crystal & symmetry & method & result & lab value \\
\hline
DyPdAl intermetallic & P-62m, hexagonal & r²SCAN & density 8.33 g/cm³; energy above competing phases 12 meV/atom; states at Fermi level 0.67 per eV per atom & - \\
ZrCuGa & P63/mmc & r²SCAN & density 7.55 g/cm³; energy above competing phases 25 meV/atom; cohesive energy 4.63 eV/atom; states at Fermi level 0.75 per eV per atom & - \\
strontium tin nitride Sr9Sn3N2 & P-3m1, trigonal & r2SCAN+rVV10 & density 4.52 g/cm³; energy above competing phases -22 meV/atom; cohesive energy 3.51 eV/atom; states at Fermi level 0.48 per eV per atom & - \\
strontium titanium oxide Sr3Ti3O8 & C2/m, monoclinic & r²SCAN & density 4.92 g/cm³; energy above competing phases 46 meV/atom; cohesive energy 6.28 eV/atom; states at Fermi level 0.21 per eV per atom & - \\
yttrium boride YB & R-3m, rhombohedral & r2SCAN+rVV10 & density 4.85 g/cm³; energy above competing phases 60 meV/atom; cohesive energy 5.75 eV/atom & - \\
mercury cadmium titanium oxide Hg8Cd7TiO16 & C2/m, monoclinic & HSE & density 8.69 g/cm³; energy above competing phases 58 meV/atom & - \\
magnesium palladium silicide MgPd16Si15 & Cm, monoclinic & r²SCAN & density 7.50 g/cm³; energy above competing phases 8 meV/atom; cohesive energy 4.82 eV/atom; states at Fermi level 0.24 per eV per atom & - \\
Mn5Si3-type pentaniobium trisilicide & - & r²SCAN & density 7.02 g/cm³; energy above competing phases 107 meV/atom; cohesive energy 6.40 eV/atom; states at Fermi level 0.51 per eV per atom & density 7.05 g/cm³ (hexagonal, stabilized by carbon, nitrogen and boron) \\
ordered Ba0.2Sr0.4Ca0.4F2 & I4/mmm, tetragonal & r²SCAN & density 4.10 g/cm³; energy above competing phases 32 meV/atom; cohesive energy 5.44 eV/atom & - \\
ordered Mg0.4Cd0.2Zn0.4S & Cm, monoclinic & r²SCAN & density 3.43 g/cm³; energy above competing phases 23 meV/atom; cohesive energy 3.42 eV/atom & - \\
Hg2CdSeS2 & Cmc21 & r²SCAN & density 6.75 g/cm³; energy above competing phases 33 meV/atom; cohesive energy 2.14 eV/atom & - \\
Zr3TaFe8 intermetallic & P3m1, trigonal & r²SCAN & density 8.53 g/cm³; energy above competing phases 17 meV/atom; cohesive energy 5.35 eV/atom; states at Fermi level 0.59 per eV per atom & - \\
Gd2PdGe2 & C2/m & r²SCAN & density 8.82 g/cm³; energy above competing phases 1 meV/atom; cohesive energy 4.95 eV/atom; states at Fermi level 0.41 per eV per atom & - \\
Zr6P2N & C2/m & r²SCAN & density 6.43 g/cm³; energy above competing phases 27 meV/atom; cohesive energy 6.33 eV/atom; states at Fermi level 0.54 per eV per atom & - \\
PmAgBi2 intermetallic & P4/nmm, tetragonal & r2SCAN+rVV10 & density 10.42 g/cm³; energy above competing phases -16 meV/atom; states at Fermi level 0.36 per eV per atom & - \\
Sr3Si2As4 & C2/c, monoclinic & r2SCAN+rVV10 & density 4.27 g/cm³; energy above competing phases -55 meV/atom; cohesive energy 4.09 eV/atom & - \\